{"compound": "step MoO2I2* + Zn* → MoO2I* + ZnI* on Mo(110) with a preadsorbed Zn coverage of 14.3 nm⁻²", "system": "cell cross-section 1.12 nm^2", "method": "rev-vdW-DF2", "remark": "this method missed its lab check on clean surfaces' barriers; an adsorbed state may be short-lived; it may split as it lands; no saddle, as the path falls straight to the products", "E_max(proposed path) − ΣE(separately adsorbed reactants) [eV]": 0.02}